First-principles data

hexagonal WNbS2Se2 (space group P-6m2); PBE+D3(BJ); lattice parameter along the a axis: 3.272 Å; c-axis lattice parameter: 12.39 Å; ρ: 7.206 g cm⁻³; mean NN distance: 2.500 Å; shortest center-to-vertex distance in the W coordination polyhedron: 2.434 Å; distance from W to its farthest first-shell neighbor: 2.434 Å
monoclinic Pb3GeS4 (space group Cm), pressurized to 3 GPa; rev-vdW-DF2; lattice parameter along the a axis: 5.801 Å; b-axis length: 5.774 Å; c-axis lattice parameter: 11.57 Å; ρ: 7.051 g cm⁻³; mean NN distance: 2.702 Å; average distance from the S site to its first coordination shell: 2.821 Å
monoclinic ordered Hf0.75Zr0.25Se2 (space group C2/m), P-3m1 ordering; r²SCAN+D3(BJ); lattice parameter along the a axis: 12.38 Å; b-axis length: 7.519 Å; c-axis lattice parameter: 6.498 Å; ρ: 6.911 g cm⁻³; mean NN distance: 2.664 Å
Hf3NbO8 (space group Amm2), +0.75% biaxial strain in the (001) plane; DFT (PBE); lattice parameter along the a axis: 3.623 Å; b-axis length: 7.244 Å; c-axis lattice parameter: 10.42 Å; ρ: 9.189 g cm⁻³; mean NN distance: 2.062 Å; shortest center-to-vertex distance in the O coordination polyhedron: 2.033 Å
orthorhombic Al4TaTi (space group Imma); DFT (PBEsol); lattice parameter along the a axis: 3.929 Å; b-axis length: 3.933 Å; c-axis lattice parameter: 24.36 Å; ρ: 5.940 g cm⁻³; mean NN distance: 2.709 Å; shortest center-to-vertex distance in the Al coordination polyhedron: 2.702 Å
monoclinic ordered Sn0.5Si0.125Ge0.375 (space group Cm); DFT (PBEsol); lattice parameter along the a axis: 15.94 Å; b-axis length: 4.277 Å; c-axis lattice parameter: 7.424 Å; ρ: 5.331 g cm⁻³; mean NN distance: 2.555 Å; β (conventional cell): 117.4 °
trigonal Ga3InSe2S2 (space group P3m1); PBE+D3(BJ); lattice parameter along the a axis: 3.747 Å; c-axis lattice parameter: 15.95 Å; ρ: 4.678 g cm⁻³; mean NN distance: 2.464 Å; shortest center-to-vertex distance in the In coordination polyhedron: 2.597 Å; distance from In to its farthest first-shell neighbor: 2.614 Å
trigonal MoW4CAs4 (space group P3m1), biaxially strained by -0.75% in the (11-20) plane; r2SCAN meta-GGA; lattice parameter along the a axis: 3.217 Å; c-axis lattice parameter: 16.40 Å; ρ: 12.82 g cm⁻³; mean NN distance: 2.448 Å; shortest center-to-vertex distance in the As coordination polyhedron: 2.516 Å; distance from As to its farthest first-shell neighbor: 2.551 Å
monoclinic MoTi5N6 (space group C2/m), ε_[001] = -3.6%, uniaxial; r2SCAN meta-GGA; lattice parameter along the a axis: 9.608 Å; b-axis length: 4.269 Å; c-axis lattice parameter: 5.803 Å; ρ: 6.138 g cm⁻³; mean NN distance: 2.083 Å; shortest center-to-vertex distance in the Mo coordination polyhedron: 2.134 Å
rhombohedral ScAlO3 (scandium aluminate) (space group R32), biaxially strained by -0.75% in the (11-20) plane; DFT (PBEsol); lattice parameter along the a axis: 5.043 Å; c-axis lattice parameter: 13.46 Å; ρ: 4.002 g cm⁻³; mean NN distance: 1.946 Å; shortest center-to-vertex distance in the O coordination polyhedron: 1.899 Å; distance from O to its farthest first-shell neighbor: 2.007 Å; vs observed: unstrained ScAlO3 (perovskite, Pnma): density 4.28 g/cm³
monoclinic Sn2Ni2Cu3Ag (space group Pm), biaxially strained by +2% in the (001) plane; DFT (PBEsol); lattice parameter along the a axis: 5.462 Å; b-axis length: 4.408 Å; c-axis lattice parameter: 5.420 Å; ρ: 9.492 g cm⁻³; mean NN distance: 2.605 Å; shortest center-to-vertex distance in the Ni coordination polyhedron: 2.604 Å
elpasolite CLLC (space group Fm-3m); DFT (PBE); lattice parameter along the a axis: 10.85 Å; ρ: 3.249 g cm⁻³; mean NN distance: 2.894 Å; shortest center-to-vertex distance in the La coordination polyhedron: 2.782 Å; distance from La to its farthest first-shell neighbor: 2.782 Å; vs observed: a = 10.724 Å (elpasolite (cubic K2NaAlF6 type), powder X-ray diffraction); Cs2LiLaCl6 (elpasolite, Fm-3m): density 3.3 g/cm³ (single crystal, Ce-doped)